Calculations on the (110) facet of LaYAgCu (F$\bar{4}$3m, No. 216) (10.2 Å slab) with HSE06 (remark: doubtful: it includes the strain energy of another functional's geometry) yield a surface energy of 0.89 J/m2.
With HSE06, we obtain for the (001) facet of YZr$_{4}$N$_{4}$ (I4/m, No. 87) (9.1 Å slab) (remark: doubtful: it includes the strain energy of another functional's geometry) a surface energy of 1.55 J/m2.
With PET-MAD-S 1.6 (machine-learned potential), we obtain for the (110) facet of LaGaSe$_{2}$ (Cmcm, No. 63) (8.2 Å slab) a surface energy of 0.54 J/m2.
With PBEsol, we obtain for the (10-10) surface of Pd2Bi (P-62m) (13.3 Å film) a surface energy of 0.97 J/m2.
Calculations on the (100) facet of CaCu$_{2}$GaGe (Imm2, No. 44) (12.0 Å slab) with TM (remark: doubtful: it includes the strain energy of another functional's geometry) yield a surface energy of 1.27 J/m2.
With r2SCAN, we obtain for the (001) facet of Ti$_{3}$Ni (Cmcm, No. 63) (4.1 Å slab) a surface energy of 1.97 J/m2.
With r²SCAN+rVV10, we obtain for the (11$\bar{2}$0) facet of MgLaPt$_{4}$Al$_{2}$ (R$\bar{3}$m, No. 166) (4.3 Å slab) a surface energy of 1.58 J/m2.
Calculations on the (11-20) surface of Hf3ZrBi2As2 (P3m1) (9.8 Å film) with PET-OMat-S (machine-learned potential) yield a surface energy of 1.19 J/m2.